Computed values

Within DFT-LDA, ScSbF₆ (space group C2/m) (remark: doubtful: it includes the strain energy of another functional's geometry) is found to have an E_f of -3.25 eV/atom.
Zn₄CdS₃Te₂ (space group Imm2) was studied in AM05, where its E_f equals -0.53 eV/atom.
Within DFT (PBEsol), Pd₂ZrLa (space group P4/mmm) is found to have an E_f of -0.65 eV/atom.
Within HSE06 hybrid DFT, Sn₂NiInPd (space group P3m1) is found to have an E_f of -0.31 eV/atom.
Within r2SCAN+SOC, Ga₆NP₂As₃ (space group P3m1) is found to have an E_f of -0.34 eV/atom.
Within DFT-LDA, Co₄RhHf (space group F4̄3m) (remark: doubtful: it includes the strain energy of another functional's geometry) is found to have an E_f of -0.26 eV/atom.
GaAl₃La₄O₁₂ (space group P1̄) was studied in r2SCAN meta-GGA, where its E_f equals -3.45 eV/atom.
AgAuRb₂Se₂ (space group C2/m) was studied in r2SCAN+D4 (remark: doubtful: it includes the strain energy of another functional's geometry), where its E_f equals -0.78 eV/atom.
Within vdW-DF3-opt2, Cd₂Be₂S₃Te (space group R3m) is found to have an E_f of -0.65 eV/atom.
Within PET-MAD-S 1.6 (machine-learned potential), SnTl₂HgBr₄ (space group C2/m) is found to have an E_f of -0.88 eV/atom.
Cu₂Sc₃Mg₃ (space group P6̄2m) was studied in MS-PBEl, where its E_f equals -0.13 eV/atom.
ScBiO4 (space group P2/c) was studied in r2SCAN meta-GGA, where its E_f equals -2.14 eV/atom.
ScBr₂I (space group C2/m) was studied in r2SCAN+rVV10, where its E_f equals -1.68 eV/atom.
Within MS1, Al₂Cr₃Ti (space group P4/mmm) (remark: doubtful: it includes the strain energy of another functional's geometry) is found to have an E_f of -0.06 eV/atom.
Within vdW-DF3-opt2, MgCa₃Te₄ (space group Pm3̄m) is found to have an E_f of -1.47 eV/atom.
NbMoNi4Si6 (space group Pm) was studied in r2SCAN meta-GGA, where its E_f equals -0.31 eV/atom.
Within r2SCAN meta-GGA, Hf2Pd (space group I4/mmm) is found to have an E_f of -0.52 eV/atom.
Mo₃C (space group Immm) was studied in SevenNet-0 (machine-learned potential), where its E_f equals -0.17 eV/atom.
C15 Ir₂La was studied in MACE-MPA-0 (machine-learned potential), where its E_f equals -0.72 eV/atom.
CsPS3 (space group Immm) was studied in r2SCAN+D3(BJ) (remark: doubtful: it includes the strain energy of another functional's geometry), where its E_f equals -0.90 eV/atom.
In₂IClBr₄ (space group P1) was studied in rev-vdW-DF2, where its E_f equals -1.11 eV/atom.
Mg2ScCu (space group I4/mmm) was studied in DFT (PBEsol), where its E_f equals -0.13 eV/atom.
Zr₃Sr₂O₈ (space group C2/m) was studied in r2SCAN meta-GGA (remark: doubtful: two programs disagree under PBEsol), where its E_f equals -3.57 eV/atom.
Within SevenNet-0 (machine-learned potential), Sn₅SiP₆ (space group Cm) (remark: doubtful: it includes the strain energy of another functional's geometry) is found to have an E_f of 0.02 eV/atom.
SrIr2Si2 (space group I4/mmm) was studied in TPSS, where its E_f equals -0.85 eV/atom.
Within PET-MAD-S 1.6 (machine-learned potential), Ag₂MgBaTe₂F₂ (space group P4mm) is found to have an E_f of -1.78 eV/atom.
Within DFT (PBEsol), AgScMg₂ (space group P4mm) is found to have an E_f of -0.15 eV/atom.
CuAuMg₄ (space group I422) was studied in PET-MAD-S 1.6 (machine-learned potential), where its E_f equals -0.28 eV/atom.
Within PET-OMat-S (machine-learned potential), La2PtGa (space group P4/mmm) is found to have an E_f of -0.81 eV/atom.
Within rev-vdW-DF2, Pb₂SrTe₃ (space group P3̄m1) is found to have an E_f of -0.91 eV/atom.
Within BLYP, RuNiLaSi₂ (space group I4̄m2) (remark: doubtful: it includes the strain energy of another functional's geometry) is found to have an E_f of -0.65 eV/atom.
Rh₃Lu₂Ge (space group R3̄m) was studied in DFT (PBEsol), where its E_f equals -0.92 eV/atom.